When an adsorbed N monomer on the clean (001) surface of beta-Mo2N is calculated with transition-state theory on RPBE with rev-vdW-DF2's prefactor (remark: the same calculation in r2SCAN+rVV10 missed its lab check on barriers), the rate constant k_hop(25 °C) per path, second easiest direction is 8.6e-26 s⁻¹, the rate constant k_hop(100 °C) per path, second easiest direction is 3.3e-18 s⁻¹, the rate constant k_hop(250 °C) per path, second easiest direction is 1.4e-09 s⁻¹ and the rate constant k_hop(400 °C) per path, second easiest direction is 8.5e-05 s⁻¹.

We ran B3LYP-D4/C-PCM on the sixth transition state in the aqueous cleavage of the Ta-O bond of TaO(OH)2-OTaO(OH)2 (a cluster model of Ta2O5) by two HF (3 further explicit waters, etchant at 1 mol/L, its parts already together, a path on which the metal first binds the new group; at this point: Ta-O breaks) and found that its d(Ta–O) for the bond to the leaving group is 3.269 Å and its magnitude of the imaginary wavenumber is 126 1/cm.